Calculated properties

Pd3PtSi2 (Pmc21) by DFT-r2SCAN -> mean interband ε″ (800–2500 nm) 22
H3PO3 (Pna21, No. 33) by r2SCAN+rVV10 -> 1s-projected electron count per H site in the occupied bands 0.6, hydrogen 1s band centre (filled states only, valence band top at zero) -4.88 eV, 3p-projected electron count per P site in the occupied bands 1.5, phosphorus 3p band centre (filled states only, valence band top at zero) -4.90 eV, 2p-projected electron count per O site in the occupied bands 5.0, oxygen 2p band centre (filled states only, valence band top at zero) -2.50 eV
EuMn2O8 (P-3m1) by r2SCAN+rVV10 -> imaginary part of the dielectric constant due to interband transitions at 0.5 eV 7.6, imaginary part of the dielectric constant due to interband transitions at 0.75 eV 5.4, imaginary part of the dielectric constant due to interband transitions at 1 eV 2.7, imaginary part of the dielectric constant due to interband transitions at 1.25 eV 1.3, imaginary part of the dielectric constant due to interband transitions at 1.5 eV 0.85, imaginary part of the dielectric constant due to interband transitions at 2 eV 0.91
Na4GeO4 (P-1, No. 2) by DFT-r2SCAN -> hole effective mass at 16° from [11−1] 12 mₑ, hole effective mass at 4° from [101] 18 mₑ, hole effective mass at 29° from [1−10] 27 mₑ
LaNi3Al9 (R32) by DFT-r2SCAN -> bare conduction-electron plasma energy Ep 3.20 eV, lowest of the three principal unscreened plasma energies 3.09 eV, lowest plasmon energy ħω_pl 15.27 eV, αs (opaque sample) 47 %, luminous transmittance T_lum for a 10 nm thin film 15 %, energy width ΔE of the hyperbolic window 0.00 eV
MoFr3Cl6 (P-31c, No. 163) by r2SCAN+U+rVV10 -> average spin moment ms per Mo site including the moments it induces 3 Bohr magnetons
Mo3VZr2 (R-3m, No. 166) by DFT-r2SCAN -> formation energy -0.1 eV/atom
InAgF4 (Cmmm, No. 65) by DFT-r2SCAN -> Vzz(Ag) -3.44 ×10²¹ V/m², electric field gradient asymmetry η at the silver nucleus 0.92, Vzz(In) 12.6 ×10²¹ V/m², electric field gradient asymmetry η at the indium nucleus 0.89, size of the In NMR quadrupolar coupling CQ 236 MHz, highest zero-field quadrupole resonance frequency of the In nuclei 36.7 MHz
Sc2Se2S (C2/m, No. 12) by r2SCAN shifted to the HSE06 gap -> n (λ = 589 nm, E at 10° to c) 3.08, index of refraction at 589 nm along a principal axis tilted 32° from a 3.20, refractive index n along [010] at λ = 589 nm 3.24
RbNp(PO4)2 (C2/m) by DFT-HSE06 -> calculated electronic band gap 3.0 eV
Ni12VAs3 (P4/mmm, No. 123) by DFT-r2SCAN -> minimum Ni–Ni interatomic distance 2.46 Å, closest V–Ni contact distance 2.46 Å, closest Ni–As contact distance 2.50 Å
TiCeNaO4 (P4/nmm, No. 129) by DFT-HSE06 -> calculated minimum direct band gap 1.82 eV